Calculated properties

Ca₆IrAg₅ (010) surface in Cmmm, d_slab = 7.6 Å by HSEsol (remark: doubtful) => work function 3.2 eV
La₃RuSn, (010)-oriented film, thickness t ≈ 7 Å (ordered-cell indices) by DFT-LDA => work function 2.5 eV
Y₂ZnIn (110) surface in P4/mmm, d_slab = 12.7 Å by r²SCAN => work function 3.7 eV
Y4PtZn2Al in R-3m, (11-20) surface, 12.4 Å film by r²SCAN => work function 3.6 eV
Ni₃Bi₂Te₂, (001)-oriented film, film thickness ~12 Å, plane indexed on the ordered lattice, Sb replacing the outermost Bi atoms by v2-sregTM => work function 4.7 eV
RuNi (112̄0) surface in P3m1, d_slab = 3.9 Å by GGA-PBEsol => work function 4.6 eV
PtPdTe₃S in P3m1, two-dimensional (2D) nanosheet, 1-layer slab by r2SCAN+D3(BJ) (remark: doubtful) => work function 4.3 eV
Nb₂TiC₃ (010) surface in C2/m, d_slab = 9.3 Å by WC => work function 3.8 eV
Ba₃Ag₂Sn₂ (010) surface in C2/m, d_slab = 7.4 Å by r²SCAN => work function 2.9 eV
dicopper tin trisulfide (Cu₂SnS₃) in Imm2, (010)-oriented surface, d_slab = 17.1 Å by DFT-LDA => work function 5.1 eV
NiHfAs2 in Pnma, (001) surface, 13.0 Å film by optB88-vdW => work function 4.8 eV
Mg₅Zn (101̄0) surface in R32, d_slab = 7.7 Å by HSE => work function 3.7 eV